Simulation summary

PBE gives tetragonal Ti2BiNaO6 (P4mm, No. 99) an enthalpy of formation of -2.40 eV/atom.
SevenNet-0 (machine-learned potential) gives Ir2PtNiSi4 (Pm) an enthalpy of formation of -0.67 eV/atom.
LDA gives orthorhombic Zr2LaKO6 (Pmma, No. 51) (remark: doubtful: it includes the strain energy of another functional's geometry) an enthalpy of formation of -3.57 eV/atom.
PBE+U gives orthorhombic CdMn5O8 (F222, No. 22) an enthalpy of formation of -1.96 eV/atom.
LDA gives zincblende TiC (F-43m, No. 216) an enthalpy of formation of -0.12 eV/atom. Measurements on TiC (Fm-3m) find a formation enthalpy of -183.4 kJ/mol, or -0.9504 eV/atom (298 K).
RPBE gives rhombohedral ZnHg4Se5 (R3m, No. 160) (remark: doubtful: it includes the strain energy of another functional's geometry) an enthalpy of formation of -0.11 eV/atom.
PET-OMat-S (machine-learned potential) gives orthorhombic Ta3ZrC4 (Pmm2, No. 25) an enthalpy of formation of -0.19 eV/atom.
PBE gives rhombohedral Cr2NbHf2N5 (R3m, No. 160) (remark: doubtful: it includes the strain energy of another functional's geometry) an enthalpy of formation of -1.18 eV/atom.
PBEsol gives orthorhombic Zr2InGaN4 (Cmmm, No. 65) an enthalpy of formation of -0.83 eV/atom.
PBEsol predicts that NiFe (P-6m2) has an enthalpy of formation of 0.01 eV/atom.
LDA predicts that Mo3ReS7Te (Cm) (remark: doubtful: it includes the strain energy of another functional's geometry) has an enthalpy of formation of -0.86 eV/atom.
PET-OMat-S (machine-learned potential) gives NbReS4 (P-6m2) (remark: doubtful: it includes the strain energy of another functional's geometry) an enthalpy of formation of -0.64 eV/atom.